DFT results

ωB97X-D3(BJ) gives gaseous TaF3⁺ (doublet, cation of: tantalum trifluoride) a Hirshfeld charge on the Ta atom of 1.33 e, a Hirshfeld charge on each F atom of -0.11 e, a Hirshfeld spin population on the Ta atom of 0.98 and a Hirshfeld spin population on each F atom of 0.01. r²SCAN+rVV10 predicts that a short-circuited SrIrO3/PbZr0.5Ti0.5O3/SrIrO3 (001) capacitor with a tetragonal P4mm film and IrO2-terminated electrodes (17 cation planes thick, ending in PbO, ordered alloy, cubic perovskite SrIrO3 strained to fit the film, abrupt single-domain model, at the interface that the polarization points toward) (remark: not checked against measurements) has an areal density of contacts from the film's O to the electrode's Ir of 6.3 per nm², a shortest length of contacts from the film's O to the electrode's Ir of 2.04 Å, a mean length of contacts from the film's O to the electrode's Ir of 2.08 Å, an areal density of contacts from the film's Pb to the electrode's O of 25.2 per nm², a shortest length of contacts from the film's Pb to the electrode's O of 2.49 Å and a mean length of contacts from the film's Pb to the electrode's O of 2.49 Å. r²SCAN+rVV10 predicts that monoclinic (P21/c) Hf0.5Zr0.5O2 with Y on 6.25% of the cation sites and compensating vacancies on 1.56% of the O sites (clamped to the polar phase's (111) plane at +1% biaxial strain, in its own lowest orientation, one quasi-random Hf15Zr15Y2O63 cell) (remark: the monoclinic phase is strongly distorted) has a volume per cation site of 35.77 Å³ and a mean in-plane stress (positive if tensile) of 5.8 GPa. r²SCAN+rVV10 gives a C atom (bonded to H and 2 C; one of 2 alike) of intact adsorbed RuCp2 on clean Mo(110) (0.89 nm⁻² coverage) (remark: partly dissociated, with a bond stretched by over 18%) a bond length C-H of 1.08 Å, a bond length C-C of 1.41 Å and a height above the adsorbate-free surface's top heavy atom of 3.2 Å. r²SCAN on r²SCAN+rVV10 geometries predicts that a substrate-free ZrO2 film 8 cation layers thick, cut parallel to the (100) plane of the tetragonal P42/nmc crystal (Miller indices referred to a 3.6 × 3.6 × 5.2 Å cell, under +1.5% biaxial strain, clean surfaces) (remark: not checked against measurements) has an energy of the equally strained crystal that it was cut from relative to the bulk monoclinic (P21/c) phase without strain of 87.0 meV per cation. transition-state theory on optB88-vdW//r²SCAN+rVV10 (no better than guessing on published processes) gives the initial uptake of bis(cyclopentadienyl)dimethylhafnium after the inhibitor aniline (100 Pa; a full layer wherever it stays) on clean W(110) compared with amorphous SiO2 with an OH density of 4.1 nm⁻² (partial pressure of the precursor: 10 Pa) (remark: r2SCAN+rVV10 missed its lab check on sticking probabilities; first steps on ideal surfaces, not a film's selectivity; one patch of a glass that a learned potential made; the slab has a lower form; this approach missed its lab check on selectivity; uptake on W(110) is rough) a log10 of the uptake rate on W(110) over that on SiO2 (150 °C) of -4.5, a log10 of the uptake rate on W(110) over that on SiO2 (250 °C) of -5.2 and a log10 of the uptake rate on W(110) over that on SiO2 (350 °C) of -5.6. one-shot HSE06 on r²SCAN+rVV10 orbitals and geometries gives a free-standing (100) film of 6 cation layers cut from rutile (P42/mnm) SnO2 (in-plane lattice relaxed, with areas as cut, bare) (remark: not checked against measurements; the k-mesh can miss a band edge) an ionisation energy (mean of both faces) of 9.35 eV. ωB97M-V//r²SCAN+rVV10 predicts that N2/a-Si3N4 (4.3 NH2 nm⁻², 4.3 NH nm⁻²) (0.86 intact molecules per nm²) (remark: not checked against measurements; one small patch, and a learned potential made the glass; the surface is metastable, as it has a lower form) has an adsorption energy (negative if bound) of -0.19 eV. LAK on r²SCAN geometries predicts that an O atom (bonded to 1 In and 2 Ga; 2.78 Å from the defect) at an O vacancy holding one H (charge +1; as H on metal; the missing O was bonded to 2 Ga and 1 Zn; nearest metals Ga at 1.8 Å, Zn at 1.8 Å, Ga at 2.9 Å, Zn at 3.8 Å and Ga at 3.9 Å) in InGaZnO4 in the amorphous phase (remark: such values missed their lab check; a learned potential made the glass) has a quadrupole coupling C_Q of ¹⁷O of 6.05 MHz. optB88-vdW//r²SCAN+rVV10 gives the reaction C6H6N* + H2O → aniline + OH* at a full inhibitor layer of aniline (bound by aniline → C6H6N* + ½ H2; 1.9 per nm²) on bare Ru(0001) (1.57 nm² cell) (remark: r2SCAN+rVV10 missed its lab check on layers' densities and losses) an activation barrier (from the adsorbed state) of 0.06 eV, a transition-state energy (relative to the separated reactants) of -0.76 eV, a reaction energy (from the separated reactants to the adsorbed products) of -0.87 eV, a reaction energy (from the separated reactants to the separated products) of 1.59 eV, a reaction energy (from the separated reactants to the separated products, with the surface annealed) of 1.50 eV and a desorption energy of the gaseous product of 2.46 eV. ωB97M-V//PBE0-D3(BJ) gives the gas-phase reaction InCl3(NMe3) → InCl3 + NMe3 (remark: this method missed its lab check) a bond dissociation enthalpy at 298 K of 151.2 kJ/mol, a Gibbs energy of reaction at 298 K and 1 bar of 101 kJ/mol, a Gibbs energy of reaction at 500 K and 1 bar of 66 kJ/mol and a Gibbs energy of reaction at 700 K and 1 bar of 31 kJ/mol. PBEsol on HSE06 geometries gives N substituting for C next to a H interstitial defect in 4H-SiC (4H polytype, charge +1, spin 1/2, on the quasi-cubic site of C, about Cs symmetry, nucleus: C with 4 Si at 1.89 to 1.90 Å and 1 H at 2.06 Å, 2.06 Å from the atom with the most spin, mean of 2 alike) (remark: this charge is never the stable one) an isotropic ¹³C hyperfine coupling a of 20.7 MHz, an axial ¹³C hyperfine coupling b (A∥ = a + 2b) of 5.96 MHz and a net spin on the atom (in its Voronoi cell) of 0.058 electrons. r²SCAN-D4//rev-vdW-DF2 gives BCl3 as a crystalline solid (2 formula units per primitive cell of the P63/m molecular crystal) (remark: the same calculation in rev-vdW-DF2 missed its lab check on differences between like compounds) a static sublimation energy (no vibrations) of 36.0 kJ/mol, a sublimation enthalpy at 298 K of 31.1 kJ/mol and a D4 dispersion part of the static sublimation energy of 21.6 kJ/mol. r²SCAN-D4//rev-vdW-DF2 predicts that solid W(C10H16Si)(CO)3 (C10H16Si has SMILES Cc1ccc([Si](C)(C)C)cc1) (molecular crystal, space group P21/c, Z = 4 in the primitive cell, hypothetical structure based on the Cr analogue) (remark: the same calculation in rev-vdW-DF2 missed its lab check on differences between like compounds) has a static sublimation energy (no vibrations) of 118.1 kJ/mol, a sublimation enthalpy at 298 K (estimated as the static energy minus 2RT) of 113.2 kJ/mol and a D4 dispersion part of the static sublimation energy of 65.2 kJ/mol. PBE0-D3(BJ)//ωB97X-D3(BJ) predicts that dissociative ionization of gas-phase CoClBr2 by electron impact to give CoBr2⁺ + Cl + 2e⁻ (remark: not checked against measurements; a ground state's spin is unsure) has a thermochemical threshold energy at 0 K of 11.96 eV. r²SCAN+rVV10 predicts that a free-standing (-111) film of 2 cation layers cut from monoclinic (P21/c) HfO2 (bare) (remark: the same calculation in HSE06 missed its lab check; the k-mesh can miss a band edge) has an ionisation energy (from the bulk band edge, mean of both faces) of 7.09 eV. ωB97X-D3(BJ) predicts that gaseous La(OMe)3⁻ (doublet, anion of: trimethoxolanthanum) has a zero-point energy of 3.280 eV. r²SCAN+rVV10 gives the reaction W(CO)6 → W(CO)5* + CO* on clean W(110) (surface cell area 1.13 nm²) (remark: this method missed its lab check on barriers; a lower path may exist; other bonds change too) a transition-state energy (relative to the separated reactants) of -5.43 eV. DFT (r2SCAN) gives nitrogen at the commensurate interface between Cu(111) and the Ta-terminated (0001) surface of trigonal Ta2N (Γ = 1/0.72 atoms/nm², 13:9 interface supercell, twisted by 13.9°, Ta2N lattice strained -1.2% and -1.2%) (remark: not checked against measurements; an idealized interface, with no sites tried inside the Ta2N; the conductor would break within itself first) a free-surface segregation energy from an interstitial site in bulk Cu (negative if bound) (solute on the Cu fracture surface) of -0.68 eV. TASK gives near-interfacial V_O defect containing 2 added H atoms, a-Al2O3 on a-In3GaZn2O8 (2.6 Å into the a-In3GaZn2O8 from interface 1) (remark: one site in one model; a metastable level in HSE06; the glass itself may hold the carrier; the passivant doesn't stay bonded at the defect; includes a wider rearrangement of the stack; the same calculation in HSE06 missed its lab check) a transition level above valence band of amorphous In3GaZn2O8 (+3/+2) of 0.93 eV. scalar-relativistic r²SCAN gives a pair of neutral Si and Os atoms in vacuum (most stable electronic state found within the spin-unrestricted approach) a net number of unpaired spins (0.6 Å apart) of 2, a net number of unpaired spins (0.7 Å apart) of 2, a net number of unpaired spins (0.8 Å apart) of 2, a net number of unpaired spins (0.9 Å apart) of 0.00, a net number of unpaired spins (1 Å apart) of 0.00 and a net number of unpaired spins (1.1 Å apart) of 0.00. rev-vdW-DF2//r²SCAN+rVV10 predicts that a full inhibitor layer of butylphosphonic acid (bound by BuPO3H2 → PC4H10O3* + H*) on native cobalt oxide, modelled as wurtzite CoO(0001) with 5.7 bridging OH/nm² (supercell area 1.40 nm², surface density 2.8 molecules per nm²) (remark: r2SCAN+rVV10 missed its lab check on layers' densities and losses; some protons have moved; the layer with a gap isn't in its best packing; this method nearly closes the oxide's gap) has a reaction energy of putting back the most weakly held molecule of -2.33 eV. transition-state theory on HSE06-D3(BJ)//r²SCAN+rVV10 gives the reaction H* + H* → H2(g) (recombinative desorption) at neighbouring atoms of two dimers in one row (Si-H and Si-H) on Si(001) 2×1 surface without co-adsorbates (2.36 nm² supercell) (remark: r2SCAN+rVV10 missed its lab check on barriers; a bare dimer is flat rather than buckled in some state; the reference surface relaxed to a lower form) a log10 of the rate constant of crossing the barrier in s⁻¹ (400 °C) of -2.3, a log10 of the rate constant of crossing the barrier in s⁻¹ (600 °C) of 1.4, a log10 of the rate constant of crossing the barrier in s⁻¹ (800 °C) of 3.8 and a log10 of the rate constant of crossing the barrier in s⁻¹ (1000 °C) of 5.4. PBEsol on HSE06 geometries predicts that F on O's site in θ-Al2O3 [C2/m] (charge 0, spin 1/2, on the O site with 3 Al at a mean 1.79 Å, about Cs symmetry, nucleus: O with 4 Al at 1.80 to 1.99 Å, 1.8 Å from the atom with the most spin, mean of 2 alike) (remark: this charge is never the stable one) has an isotropic ¹⁷O hyperfine coupling a of -66.7 MHz, an axial ¹⁷O hyperfine coupling b (A∥ = a + 2b) of -5.69 MHz, a quadrupole coupling eQVzz/h of ¹⁷O of -0.75 MHz and a net spin on the atom (in its Voronoi cell) of 0.049 electrons. HSE06 on r²SCAN geometries predicts that an In atom (bonded to 6 O at 2.12 to 2.31 Å) in amorphous In-Ga-Zn-O (In:Ga:Zn = 2:1:1) (quenched structure 6, no defects) (remark: such values missed their lab check, which had only other elements; a learned potential made the glass) has a quadrupole coupling C_Q of ¹¹⁵In of 211 MHz. RPBE + transition-state theory with r²SCAN vibrations gives RuSi [Pm-3m] (0.2 at.% excess Si) (remark: the same calculation in r2SCAN missed its lab check on diffusion in compounds; a lower path may exist) a Arrhenius activation energy at 300 °C of the net-transport (not tracer) diffusivity of Si of 3.09 eV, a log10 of the net-transport (not tracer) diffusivity of Si in cm²/s at 100 °C of -39.2, a log10 of the net-transport (not tracer) diffusivity of Si in cm²/s at 300 °C of -24.6 and a log10 of the net-transport (not tracer) diffusivity of Si in cm²/s at 400 °C of -20.5. DFT (r2SCAN) predicts that a freestanding 0.44-nm-diameter nanowire oriented along the [001] direction of tungsten silicide (WSi2) [I4/mmm, #139] (9 atoms per unit cell, composition W3Si6, T = 300 K, transport along the wire axis) (remark: not checked against measurements; partly reconstructed from the ideal cut; magnetic here, unlike the bulk, perhaps spuriously; another spin state competes) has a ballistic conductance (Fermi level shifted by -0.2 eV) of 1.73 G₀, a ballistic conductance (Fermi level shifted by -0.1 eV) of 1.51 G₀, a ballistic conductance (Fermi level shifted by +0.1 eV) of 1.48 G₀ and a ballistic conductance (Fermi level shifted by +0.2 eV) of 1.48 G₀. scalar-relativistic r²SCAN gives a pair of neutral Sr and Hg atoms in vacuum (most stable electronic state found within the spin-unrestricted approach) an expectation value of S² (1.4 Å apart) of 2.01, an expectation value of S² (1.5 Å apart) of 2.01, an expectation value of S² (1.6 Å apart) of 2.01, an expectation value of S² (1.8 Å apart) of 2.00, an expectation value of S² (2 Å apart) of 2.01 and an expectation value of S² (2.2 Å apart) of 2.01. rev-vdW-DF2 predicts that CH3C(CH2)CH2 adsorbed on Al/Sc-terminated Al3Sc(111) has a shortest bond from adsorbate C to surface Al of 2.26 Å, a shortest bond from adsorbate C to surface Sc of 2.53 Å and a longest C-C bond length within the adsorbate of 1.51 Å. one-shot HSE06 on r²SCAN+rVV10 orbitals and geometries predicts that a free-standing (101) film of 6 cation layers cut from tetragonal (P42/nmc) HfO2 (indexed on a 3.6 × 3.6 × 5.2 Å cell, bare, doped with 2 Gd for Hf and 1 O vacancy per 45 Å² cell, dopants in the second cation layer) (remark: the same calculation in r2SCAN+rVV10 missed its lab check; the doped film is only metastable; the doped film is only metastable with the dopants in the middle) has a segregation energy from the film's middle (negative if favorable) of -0.506 eV per Gd. a collision-limit estimate on ωB97M-V//PBE0-D3(BJ) predicts that the gas-phase reaction POCl3 → PCl3 + O (remark: not checked against measurements) has a log10 of an upper bound on the high-pressure rate constant in s⁻¹ (200 °C) of -38.0, a log10 of an upper bound on the high-pressure rate constant in s⁻¹ (300 °C) of -28.3 and a log10 of an upper bound on the high-pressure rate constant in s⁻¹ (400 °C) of -21.5. DFT (PBEsol) predicts that rutile TiO2 ((110) film at +2% biaxial strain, space group Ima2, the ideal rutile cell's axes a ≤ b, single domain at 0 K and fixed strain) (remark: the same calculation in r2SCAN+rVV10 missed its lab check; functionals disagree on how polar it is; the cell is polar, so this may be a frozen ferroelectric's response; undoped rutile TiO2 comes out much too soft) has a permittivity between fields of ±1 MV/cm (normal to the film) of 138, a polarization induced by 1 MV/cm (normal to the film) of 12.13 μC/cm² and an energy density stored at 1 MV/cm (normal to the film) of 5.86 J/cm³.